Calculated properties

GeIrV₆ [#200] was studied in r²SCAN, where its density of states within about 0.2 eV of the Fermi level equals 0.959 states/eV per atom.

CNO₂Y₄ [#139] (on the lattice of Sc4CNO2) was studied in HSE06, where its density of states within about 0.2 eV of the Fermi level equals 0.132 states/eV per atom.